Q: What does r2SCAN give for CaMg2Ni (No. 63)?
A: The imaginary part of the interband dielectric function at 3 eV is 5.1 and the imaginary part of the interband dielectric function at 5 eV is 1.9.

Task: estimate the r2SCAN result for BaIn2 (No. 74).
Answer: imaginary part of the interband dielectric function at 0.5 eV 28, imaginary part of the interband dielectric function at 0.75 eV 23, imaginary part of the interband dielectric function at 1 eV 21, imaginary part of the interband dielectric function at 1.25 eV 28, imaginary part of the interband dielectric function at 1.5 eV 27 and imaginary part of the interband dielectric function at 2 eV 30

Task: estimate the r2SCAN result for SrPd4AlSn2 (No. 166).
Answer: imaginary part of the interband dielectric function at 3 eV 6.4 and imaginary part of the interband dielectric function at 5 eV 5.3

Q: What does r2SCAN give for CaCu3Se3 (No. 148)?
A: The imaginary part of the interband dielectric function at 0.5 eV is 25, the imaginary part of the interband dielectric function at 0.75 eV is 9.1, the imaginary part of the interband dielectric function at 1 eV is 4.2, the imaginary part of the interband dielectric function at 1.25 eV is 1.2, the imaginary part of the interband dielectric function at 1.5 eV is 0.20 and the imaginary part of the interband dielectric function at 2 eV is 1.1.